Q: What does ωB97M-V/SMD//B3LYP-D4 give for HF attack on an In(NH2)2(NH3)-NHIn(NH2)2(NH3) cluster representing InN with In–N bond rupture in aqueous medium (extra explicit waters: 3, etchant: 1 M, path: new group binds to the metal first) (remark: this method missed its lab check; the metal has fewer neighbors than in many solids, so may react far more easily than its film; the metal may hold too few waters; ωB97M-V's barriers on metals are below measured ones; forms with a further bridge, which can be much lower, were left out)?
A: The effective activation Gibbs energy at 25 °C (maximum rise above the lowest preceding minimum, reactants included) is 52.9 kJ mol⁻¹ and the log10 of the reaction rate per bond in 1/s from the Eyring equation at 25 °C with 1 M etchant is 3.5.

Task: estimate the LC-ωPBE-D3(BJ)/SMD//B3LYP-D4 result for the breaking of the Sn-O bond in a cluster model of SnO2, Sn(OH)3-OSn(OH)3, on reaction with HF2⁻ in the aqueous phase (+2 explicit H₂O, c(etchant) = 1 mol/L, metal first coordinates the entering group, alternative to the most favorable path found) (remark: this method missed its lab check; the metal has fewer neighbors than in many solids, so may react far more easily than its film; the metal may hold too few waters; ωB97M-V's barriers on metals are below measured ones; forms with a further bridge, which can be much lower, were left out).
Answer: effective activation Gibbs energy at 25 °C (maximum rise above the lowest preceding minimum, reactants included) 56.0 kJ mol⁻¹

Q: What does PBE0-D3(BJ)/SMD//B3LYP-D4 give for the aqueous cleavage of the Si-O bond of SiF-O at a corner of the cube Si8O12, whose other corners bear H (a cluster model of SiO2) by water (helped by H3PO4) (extra explicit waters: 3, etchant: 1 M, mechanism: associative) (remark: this method missed its lab check)?
A: The effective activation Gibbs energy at 25 °C (maximum rise above the lowest preceding minimum, reactants included) is 71.5 kJ mol⁻¹ and the log10 of the reaction rate per bond in 1/s from the Eyring equation at 25 °C with 1 M etchant is 0.3.

Task: estimate the LC-ωPBE-D3(BJ)/SMD//B3LYP-D4 result for the aqueous cleavage of the Ge-O bond of GeF3-OSi(OH)3 (a cluster model of a silicate of Ge) by water (+3 explicit H2O, pure H2O, associative, not the lowest path found) (remark: this method missed its lab check).
Answer: effective activation Gibbs energy at 25 °C (maximum rise above the lowest preceding minimum, reactants included) 51.8 kJ mol⁻¹

Task: estimate the LC-ωPBE-D3(BJ)/SMD//B3LYP-D4 result for the oxidative attack of H2SO5 on the Ge–Si bond of the GeH(SiH3)2–SiH3 cluster model of SiGe in water (3 more explicit waters, c(etchant) = 1 mol/L, etchant preassembled, oxidation in one step) (remark: this method missed its lab check; ωB97M-V's barriers for Ge and SiGe are far above those from measured etch rates).
Answer: effective activation Gibbs energy at 25 °C (maximum rise above the lowest preceding minimum, reactants included) 151.2 kJ mol⁻¹ and log10 of the per-bond transition state theory rate in s⁻¹ at 25 °C with 1 M preformed etchant complex -13.7

Task: estimate the PBE0-D3(BJ)/SMD//B3LYP-D4 result for hydrolytic cleavage of the indium–nitrogen bond of the InN model compound InCl2(H2O)-NHIn(OH)2(H2O) by H2O in an aqueous medium (model with 3 extra explicit waters, bond hydrolysis in pure water) (remark: this method missed its lab check; the metal has fewer neighbors than in many solids, so may react far more easily than its film; the metal may hold too few waters; ωB97M-V's barriers on metals are below measured ones; forms with a further bridge, which can be much lower, were left out).
Answer: effective activation Gibbs energy at 25 °C (maximum rise above the lowest preceding minimum, reactants included) 65.6 kJ mol⁻¹ and per-bond log10 TST rate (rate in s⁻¹) in water alone at T = 25 °C 1.3

Task: estimate the r2SCAN-D4/SMD//B3LYP-D4 result for the breaking of the Zr-O bond in a cluster model of ZrO2, Zr(OH)3-OZr(OH)3, on reaction with HF2⁻ in the aqueous phase (+3 explicit H₂O, c(etchant) = 1 mol/L, metal first coordinates the entering group, alternative to the most favorable path found) (remark: this method missed its lab check; the metal has fewer neighbors than in many solids, so may react far more easily than its film; the metal may hold too few waters; ωB97M-V's barriers on metals are below measured ones; forms with a further bridge, which can be much lower, were left out).
Answer: effective activation Gibbs energy at 25 °C (maximum rise above the lowest preceding minimum, reactants included) 42.8 kJ mol⁻¹

Task: estimate the ωB97M-V/C-PCM//B3LYP-D4 result for the aqueous cleavage of the Ge-O bond of Ge(OH)3-OSiH3 (a cluster model of SiGe's oxide) by OH⁻ (1 further explicit water, etchant at 1 mol/L, associative path) (remark: this method missed its lab check; with so few waters the barrier may be far off).
Answer: effective activation Gibbs energy at 25 °C (maximum rise above the lowest preceding minimum, reactants included) 24.7 kJ mol⁻¹ and log10 of the reaction rate per bond in 1/s from the Eyring equation at 25 °C with 1 M etchant 8.5